K3AgF4 (P63/mmc) | PET-MAD-S 1.6 (machine-learned potential) (remark: doubtful: the cell and its end members may not have kept one structure) | energy relative to the composition-weighted average of AgF and KF in their P63/mmc forms 40.12 meV/atom